Computed values

amorphous multicomponent oxide with In, Ga and Zn cations in a mole ratio of 2:1:3, In atom (bonded to 5 O; 3.93 Å from the defect) at interstitial H (charge -1; as a hydroxyl; nearest metals Zn at 2.3 Å, Zn at 2.4 Å, Zn at 2.5 Å, Zn at 2.6 Å and In at 2.8 Å) / r²SCAN (remark: such values missed their lab check, which had only other elements; a learned potential made the glass; metals trap two of the electrons, and in HSE06 such forms are almost never as stable as charge +1; includes a lasting rearrangement of the glass) / C_Q(¹¹⁵In) 391 MHz / ηQ 0.39
the reaction Al(CH3)3* → Al(CH3)2* + CH3* on Ru(10-15) precovered with 5.9 Al per nm², 1.35 nm² cell / harmonic transition-state theory on r2SCAN+rVV10//rev-vdW-DF2 (remark: the same calculation in rev-vdW-DF2 missed its lab check on clean surfaces' barriers; an adsorbed state may be short-lived; it may split as it lands; no saddle, as the path falls straight to the products; may be too fast, as any rise to the separated fragments isn't counted; further bonds break past the saddle) / log10 kf(200 °C) in s⁻¹ 11.5 / log10 kf(300 °C) in s⁻¹ 11.8 / log10 kf(400 °C) in s⁻¹ 12.0
NbSi₂ (space group P6₂22), Ga atom occupying a Nb lattice site, Δμi ≤ 0 and vacancy E_f ≥ 0 as the only bounds on the rich limits, no limits from other compounds / RPBE on r2SCAN geometries (remark: not checked against measurements) / Ga impurity formation energy in the Nb-rich limit, referenced to bulk Ga 4.08 eV / Ga impurity formation energy in the Si-rich limit, referenced to bulk Ga 2.51 eV
CHCCCH* dissociation to CHCCC* + H* on the RuAl(110) surface exposing both Al and Ru / r2SCAN+rVV10//rev-vdW-DF2 (remark: the same calculation in rev-vdW-DF2 missed its lab check; the slab's lower magnetic state isn't used) / energy barrier for the surface reaction from the adsorbed initial state 0.85 eV / transition-state energy relative to the gas-phase reactant -3.74 eV
4-atom Zn cluster on the bare GaAs(110) surface, most stable configuration found, no reaction with the surface / HSE06+D3(BJ)//r2SCAN+rVV10 (remark: the same calculation in r2SCAN+rVV10 missed its lab check; the flat form isn't level) / cluster binding energy per atom vs. separated adatoms on the surface (positive = bound) -0.01 eV / per-atom atomization energy of the supported cluster, to free atoms and the bare surface 0.97 eV / binding energy relative to separate adsorbed clusters of 2 and 2 atoms (positive if bound) 0.18 eV
a-SiOₓ (x = 1.75, Si₄₀O₇₀ model), reaction Si-Si + HCl → Si-Cl + H-Si of one molecule with one Si-Si bond, at one 2.35 Å bond picked for a low transition state, with the attacked Si bonded to 3 O and 1 Si, and the leaving Si to 3 O and 1 Si at angles of 105°, 112° and 116° to the bond, at the transition state / r2SCAN+rVV10 (remark: the glass is a bond-switching model; other bonds change too) / attacked-Si Bader charge 3.11 e / Bader charge q(Si) of the leaving atom 2.99 e / q_Bader(Cl of the molecule) -0.60 e / Bader effective charge of the H atom that undergoes transfer -0.66 e
TiC (space group Fm3̄m), interstitial Ta / r²SCAN (remark: not checked against measurements; it pushes an atom of Ti off its site) / dissolution energy of Ta, referenced to bulk Ta 7.45 eV
MoOCl₄* → MoCl₄* + O* on Mo(321) precovered with 16.2 B/nm², lateral cell area: 1.11 nm² / harmonic transition-state theory on r2SCAN+rVV10//rev-vdW-DF2 (remark: the same calculation in rev-vdW-DF2 missed its lab check on clean surfaces' barriers; the search may have missed a lower arrangement of the layer; the barrier may be far too high, as the top wasn't joined to the reactant; no saddle, as the path falls straight to the products; may be too fast, as any rise to the separated fragments isn't counted) / log10 γ at 300 °C, γ = reaction probability per gas-surface collision 0.0
h-BN (space group P6₃/mmc), missing B atom adjacent to N on the B site, at the measured lattice, charge 0, spin 1/2, about Cs symmetry, nucleus: B with 3 N at 1.39 to 1.49 Å, 1.39 Å from the atom with the most spin / r2SCAN on HSE06 geometries (remark: in a test radical the isotropic part was over 25% off the all-electron value) / a_iso(¹¹B) 5.83 MHz / dipolar hyperfine coupling T of ¹¹B (A∥ = a_iso + 2T) 5.93 MHz
Ga-Zn-O in the amorphous phase (Ga:Zn at. ratio 1:2), O atom (neighbours Ga at 1.87 Å (which has 4 O), Zn at 1.97 Å (4 O), Zn at 2.03 Å (4 O), Zn at 2.43 Å (5 O); 2.29 Å from the defect) at an O vacancy (charge +2; the missing O was bonded to 1 Ga and 2 Zn; nearest metals Zn at 2.0 Å, Ga at 2.0 Å, Zn at 2.2 Å, Ga at 3.2 Å and Zn at 3.2 Å) / r²SCAN (remark: such values missed their lab check; a learned potential made the glass; includes a lasting rearrangement of the glass) / NQCC C_Q for ¹⁷O 4.26 MHz / ηQ 0.76
rutile TiO2 (space group P42/mnm), Zn on Ti's site, net spin 0 μB at charge 0 and 1 μB at charge -1, in a metastable form at charge -1 / HISS (remark: one charge is never the lowest (negative U); depends on the cell's size; such values missed their lab check) / Franck–Condon energy EFC in final charge state 0, from the ground-state geometry of initial charge state -1 1.10 eV / S (q = 0, from the q = -1 geometry) 15 / 1D effective phonon energy ħΩ, charge 0, 0/-1 CCD 69 meV / Franck–Condon energy EFC in final charge state -1, from the ground-state geometry of initial charge state 0 0.98 eV / S (q = -1, from the q = 0 geometry) 14 / 1D effective phonon energy ħΩ, charge -1, 0/-1 CCD 64 meV
zero-bias junction of FE ZrO₂(001) (Pca2_1) with Ti-terminated TiN(111) on both sides, 8 cation planes thick, rock-salt TiN strained to fit the film, abrupt single-domain model, polarization counted from cubic fluorite, with 1/2 O added for each outermost cation at its top interface, polarized away from the top interface / r2SCAN+rVV10 (remark: not checked against measurements; a band edge is near the Fermi level in r2SCAN+rVV10, so carriers may spill into the film; electrons in the film probably pin an interface's barrier; a band edge is near the Fermi level in r2SCAN+rVV10, so carriers may spill into the film in the reference capacitor; electrons in the film probably pin an interface's barrier in the reference capacitor) / shift in the top-electrode electron injection barrier, referenced to the stoichiometric interface -0.27 eV
α-cristobalite SiO₂(101) with a single-silanol density of 4.9 nm⁻², band of the antisymmetric Ru-C stretch of CH bonded to two C and Ru (mixed with the skeletal bend at CH bonded to two C and Ru; one mode per cell) at the reacting site before the step O-Ru(C5H5)* + H2O → O-Ru(OH)* + CpH (earlier: RuCp2 binds at O-H and loses Cp as CpH), A_cell = 1.6 nm² / rev-vdW-DF2 (remark: not checked against measurements) / out-of-plane IR intensity per cell 1.4 km/mol
low-density a-InGaZnO₄ (ρ = 5.24 g/cm³), In atom (neighbours O at 2.01, 2.05, 2.18 and 2.28 Å; nearest metal Ga at 2.94 Å; 5.08 Å from the defect) at an O vacancy holding one H (charge 0; as H on metal; the missing O was bonded to 2 Ga and 1 Zn; nearest metals Ga at 1.7 Å, Zn at 2.0 Å, Ga at 2.3 Å, Zn at 3.0 Å and Zn at 3.4 Å) / LAK on r2SCAN geometries (remark: not checked against measurements; a learned potential made the glass; it may ionize in a larger cell; the isotropic part lacks core polarization; this form is never the stable one in HSE06) / isotropic ¹¹⁵In HFCC 1454 MHz / A_min(¹¹⁵In) (hyperfine principal value of smallest magnitude) 1385 MHz / principal hyperfine parameter Aii of ¹¹⁵In (second largest in magnitude) 1392 MHz / largest-magnitude eigenvalue of the In-115 hyperfine matrix 1585 MHz
zincblende InP, Mn atom occupying an In lattice site, charge -1, spin 5/2, about Td symmetry, nucleus: P with 4 In at 2.56 Å, 10.55 Å from the atom with the most spin, mean of 12 alike / r2SCAN on HSE06 geometries / N↑ − N↓ in the atom's Voronoi cell 0.002 electrons
α-Al₂O₃ (space group R3̄c), Hf atom occupying an Al lattice site adjacent to a C atom occupying an O lattice site, ground-state structure at each charge state q / DD-r2SCAN (remark: the supercell may bias an open shell's anisotropy; not checked against measurements) / lowest principal value of the force dipole tensor at defect charge q = 0 (positive when it dilates the crystal) 20.8 eV / intermediate eigenvalue of the elastic dipole tensor in charge state 0 (positive for lattice expansion) 27.4 eV / largest principal value of the elastic dipole tensor in charge state 0 (positive for lattice expansion) 31.7 eV
amorphous phase of GeSe, reaction Ge-Ge + NH3 → Ge-NH2 + H-Ge of one molecule with one Ge-Ge bond, one typical bond, r = 2.47 Å, attacked Ge with CN_Se = 2 and CN_Ge = 2, leaving Ge with CN_Se = 2 and CN_Ge = 2, leaving-atom angles to the bond 91°/102°/151° / PBE0-D3(BJ) on r2SCAN+rVV10 geometries (remark: the same calculation in r2SCAN+rVV10 missed its lab check on reaction energies; a learned potential made the glass) / reaction energy relative to the gas-phase molecule and the pristine glass (negative = exothermic) 1.75 eV
F/NH-terminated β-Si₃N₄(0001) (6.0 F/nm², 6.0 NH/nm²), etch step (*N)2(*NH)SiF + HF(g) → (*N)(*NH)SiF2 + *NH (HF breaking the Si-N back bond (to *N)), 1.50 nm² slab model / r2SCAN+rVV10 (remark: one edge is a state of the slab's back) / highest occupied orbital energy of the initial slab on the absolute vacuum scale -6.26 eV / lowest unoccupied level of the slab relative to the vacuum level before reaction -1.67 eV
Ni(CO)₂ on Al-terminated Ni₂Al₃(101̄1) / RPBE//rev-vdW-DF2 (remark: the same calculation in rev-vdW-DF2 missed its lab check) / energy of formation from Ni(s), CH₄(g), H₂O(g) and H₂(g) 2.31 eV
Ga₂O₃ (amorphous), Ga atom (bonded to 4 O at 1.83 to 1.88 Å) (the higher in coupling of 2 such), quenched sample no. 5, free of defects / r2SCAN with semicore states (remark: such values missed their lab check; a learned potential made the glass) / C_Q(⁷¹Ga) 12.6 MHz
suspended 6-cation-layer-thick membrane cut parallel to the (101) plane of polar orthorhombic HfO₂ (Pmn2_1), orientation indexed to a 3.4 × 5.1 × 3.8 Å cell, 2 H₂O taken up at each surface in every 26 Å² lateral cell, face naming from the as-cut polarization / r2SCAN on r2SCAN+rVV10 geometries (remark: the same calculation in r2SCAN+rVV10 missed its lab check; the film left that phase as it relaxed, and what it became depends on the search; rough, as the bare film leaves this phase) / energy of adsorption on the initially bare film, per H₂O (negative when energetically favoured) -1.315 eV
rhombohedral BaTiO3 (space group R3m), Mn on Ba's site / DD-RSH-CAM (remark: this charge state isn't settled) / nearest-neighbor Mn-O distance (charge state -1) 2.15 Å / Mn displacement from the ideal lattice site, charge state -1 0.90 Å
gaseous Pt(OH)(hfac), name: (hexafluoroacetylacetonato)(hydroxo)platinum / ωB97M-V//ωB97X-D3(BJ) (remark: not checked against measurements; spin-contaminated) / first VDE of the corresponding monoanion 3.23 eV
S diffusion along the Σ13 (431)[-111] symmetric tilt grain boundary in fcc Cu / GGA-PBEsol (remark: the same calculation in r2SCAN missed its lab check; may depend on the cell's width) / diffusion barrier of the S interstitial or interstitialcy along [1̄11] 1.04 eV / diffusion barrier of the S interstitial or interstitialcy along [25̄7] 1.21 eV
cubic CdTe, Cl atom occupying a Te lattice site, in the q = +1 charge state / r²SCAN (remark: such values missed their lab check, which had only other elements) / initial-state Cd 3d core-level binding-energy shift relative to the perfect crystal, averaged over 3 atoms 2.9 Å from the defect center 0.47 eV / Cd 3d binding energy shift relative to defect-free bulk in the initial-state approximation (single atom 3.0 Å from the defect centre) 0.47 eV / initial-state Te 3d core-level binding-energy shift relative to the perfect crystal, averaged over 11 atoms 4.6 Å from the defect center 0.30 eV
C54-type TiSi₂(001), clean and reconstructed, after F adsorption at 0.6 nm⁻², reaction F(g) → F(surface), A = 1.57 nm² per surface cell / RPBE//r2SCAN+rVV10 (remark: not checked against measurements; a rebuilt layer, which a real surface needn't reach) / average reaction energy from zero to this coverage -4.92 eV
wurtzite GaN (space group P63mc), Si on Ga's site next to interstitial F, charge 0, Cs symmetry, local vibrational mode: the 7th highest of 10 found about its light atoms, shared by the defect's F and Si, in a phonon gap / r²SCAN (remark: its lab check passed, but had no case like this; further local modes may be missing) / change in harmonic wavenumber when the defect's silicon-28 atom is replaced by silicon-30 -3.4 cm^-1 / isotopic shift in harmonic frequency on replacing ¹⁴N with ¹⁵N at a site 1.84 Å from the defect's Si -2.0 cm^-1
polar Pca2₁ Hf₀.₅Zr₀.₅O₂ containing Er on 6.25% of cation sites together with compensating O-site vacancies on 1.56% of O sites, (001) film, 0% biaxial strain, one Hf₁₅Zr₁₅Er₂O₆₃ SQS, lowest-barrier unconstrained switching path found, 32 f.u. / HSE06 on r2SCAN+rVV10 geometries (remark: 4f levels left out) / computed E_gap (at the transition state) 5.22 eV
a parallel bilayer of CdI2-type CaBr2 midway between AbC AbC and AbC BcA stacking, sites lettered from the bottom, anions in capitals / optB86b-vdW (remark: not checked against measurements; sensitive to the choice of valence shells) / relative energy with respect to AbC AbC stacking 14.85 meV per unit cell / perpendicular distance between facing atomic planes of neighbouring layers 3.273 Å
antiferrodistortive SrTiO₃, Au atom occupying a Ti lattice site, total magnetization (μB): 1 for q = -2, 0 for q = -3 / r²SCAN (remark: one charge is never the lowest (negative U); depends on the cell's size; may include a distortion of the host itself; this method missed its lab check) / triple acceptor level (-2/-3) above Ev 1.73 eV / triple acceptor level (-2/-3) below Ec 0.57 eV
amorphous multicomponent oxide with In, Ga and Zn cations in a mole ratio of 2:1:2, O atom (bonded to 2 In and 1 Ga; to 2 In and 2 Ga without the defect; 2.58 Å from the defect) at an O vacancy with one H 3.2 Å away (charge -1; as H on metal; the missing O was bonded to 1 In, 1 Ga and 2 Zn; the metals nearest to the vacant site are Ga at 1.5 Å, In at 1.9 Å, Zn at 2.2 Å, In at 3.0 Å and In at 3.6 Å) / LAK on r2SCAN geometries (remark: such values missed their lab check; a learned potential made the glass; metals trap two of the electrons, and in HSE06 such forms are almost never as stable as charge +1) / NQCC C_Q for ¹⁷O 4.03 MHz
amorphous multicomponent oxide with In, Ga and Zn cations in a mole ratio of 10:1:1, In atom (bonded to 6 O; to 5 O without the defect; 2.20 Å from the defect) at an O vacancy (charge +2; the missing O was bonded to 4 In; nearest metals In at 2.1 Å, In at 2.2 Å, In at 2.5 Å, In at 2.7 Å and In at 3.0 Å) / r²SCAN (remark: such values missed their lab check, which had only other elements; a learned potential made the glass; includes a lasting rearrangement of the glass) / C_Q(¹¹⁵In) -158 MHz / ηQ 0.17